First-principles data

transition-state theory on HSE06-D3(BJ)//r2SCAN+rVV10 gives the reaction O-[C4H12NSi]* + MoCl5 → O-MoCl4* + [C4H12NSi]Cl at a full inhibitor layer of bis(dimethylamino)dimethylsilane (bound by SiMe2(NMe2)2 + H* → SiC4H12N* + C2H7N; 2.1 per nm²), less one molecule per cell, on a-SiO₂ slab with 4.1 surface OH per nm² (surface cell area 1.45 nm², p = 10 Pa) (remark: not checked against measurements; its electronic state is in doubt; one patch of a glass that a learned potential made; the reference layer relaxed to a lower form; the slab has a lower form; with estimated vibrations) a log10 of the net rate per site in s⁻¹, ignoring competing reactions (250 °C) of -16.3, a log10 of the net rate per site in s⁻¹, ignoring competing reactions (400 °C) of -12.8 and a log10 of the net rate per site in s⁻¹, ignoring competing reactions (550 °C) of -10.6.